Computed values

HSE predicts that Ni2Ca2O5 (P4/mmm, No. 123) (+1.2% biaxial strain in the (110) plane) (remark: doubtful) has a calculated direct band gap of 0.894 eV.

r²SCAN predicts that GeC (P3m1, No. 156) (at 6 GPa) has a calculated direct band gap of 3.800 eV.